Simulation summary

Within RPA, on RPBE's structures, the (111) surface of Au (Fm-3m) (sites: 1) is found to have a RPA adsorption energy of COOH of 0.21 eV, a RPA adsorption energy of HCOO of 0.20 eV and a random-phase approximation (RPA) relative adsorption energy ΔEad(COOH) − ΔEad(HCOO) of 0.01 eV.